According to DFT (r2SCAN), TaMnFeCo (F-43m, No. 216) has a stiffness matrix element C11 of 278 GPa, a stiffness matrix element C12 of 172 GPa and a stiffness matrix element C44 of 123 GPa. At the DFT (r2SCAN) level, Na2Zn2O3 (P21/c, No. 14) shows a stiffness matrix element C44 of 32.4 GPa, a stiffness matrix element C55 of 31.6 GPa, a stiffness matrix element C66 of 37.7 GPa, a stiffness matrix element C15 of 7.2 GPa, a stiffness matrix element C25 of 4.2 GPa and a stiffness matrix element C35 of 3.8 GPa. At the DFT (r2SCAN) level, CaMgGe2O6 (C2/c, No. 15) shows a stiffness matrix element C44 of 62.1 GPa, a stiffness matrix element C55 of 51.6 GPa, a stiffness matrix element C66 of 48.2 GPa, a stiffness matrix element C15 of 30.2 GPa, a stiffness matrix element C25 of 22.4 GPa and a stiffness matrix element C35 of 33.8 GPa. According to DFT (r2SCAN), V4Rh3Pt2 (C2/m) has a stiffness matrix element C11 of 373 GPa, a stiffness matrix element C12 of 185 GPa, a stiffness matrix element C13 of 146 GPa, a stiffness matrix element C22 of 301 GPa, a stiffness matrix element C23 of 176 GPa and a stiffness matrix element C33 of 349 GPa. According to DFT (r2SCAN), SrScF5 (Immm, No. 71) has a stiffness matrix element C11 of 176 GPa, a stiffness matrix element C12 of 53.4 GPa, a stiffness matrix element C13 of 10.9 GPa, a stiffness matrix element C22 of 95.7 GPa, a stiffness matrix element C23 of 8.9 GPa and a stiffness matrix element C33 of 219 GPa. According to DFT (r2SCAN), AgZnAlF6 (P-31c, No. 163) has a stiffness matrix element C11 of 124 GPa, a stiffness matrix element C12 of 75.7 GPa, a stiffness matrix element C13 of 42.6 GPa, a stiffness matrix element C33 of 53.6 GPa, a stiffness matrix element C44 of 15.5 GPa and a stiffness matrix element C15 of 6.7 GPa. At the DFT (r2SCAN) level, CaGd4O7 (P-1, No. 2) shows a stiffness matrix element C11 of 213 GPa, a stiffness matrix element C12 of 118 GPa, a stiffness matrix element C13 of 82.5 GPa, a stiffness matrix element C22 of 204 GPa, a stiffness matrix element C23 of 76.9 GPa and a stiffness matrix element C33 of 229 GPa. According to DFT (r2SCAN), Ta7B4C4 (Immm, No. 71) has a stiffness matrix element C44 of 198 GPa, a stiffness matrix element C55 of 183 GPa and a stiffness matrix element C66 of 294 GPa. At the DFT (r2SCAN) level, YNi4Si (Cmmm, No. 65) shows a stiffness matrix element C11 of 256 GPa, a stiffness matrix element C12 of 102 GPa, a stiffness matrix element C13 of 114 GPa, a stiffness matrix element C22 of 287 GPa, a stiffness matrix element C23 of 118 GPa and a stiffness matrix element C33 of 323 GPa. At the DFT (r2SCAN) level, Y8As3S4 (C2/m, No. 12) shows a stiffness matrix element C46 of 0.0 GPa. According to r²SCAN+rVV10, Ba3SnS4 (Pmm2, No. 25) has a stiffness matrix element C44 of 4.5 GPa, a stiffness matrix element C55 of 41.8 GPa and a stiffness matrix element C66 of 17.6 GPa. At the DFT (r2SCAN) level, CsReO2Cl4 (P21/c) shows a stiffness matrix element C11 of 14.9 GPa, a stiffness matrix element C12 of 7.6 GPa, a stiffness matrix element C13 of 5.9 GPa, a stiffness matrix element C22 of 12.8 GPa, a stiffness matrix element C23 of 6.0 GPa and a stiffness matrix element C33 of 15.4 GPa.